Simulation summary

Sc3Sr3Sb4 in P2/m by r2SCAN -> volume per atom 31.2 Å^3/atom
In4AlN5 in Pna21 by r2SCAN -> computed band-gap energy 0.79 eV
AuCuSe in C222 by r²SCAN+rVV10 -> volume per atom 20.7 Å^3/atom
Ba2CrRuO6 in P-6m2 by r2SCAN -> computed minimum direct energy gap 0.85 eV